compound	symmetry	functional	remark	result
Zr2Ge	I4/mcm	mBEEF	-	cell volume per atom 19.7 Å^3/atom
RbNa2AgS2	Pnnm	SevenNet-l3i5 (machine-learned potential)	doubtful: it relaxed to a cell whose proportions differ from the given one's by over 8%	elastic Debye temperature θD 148.3 K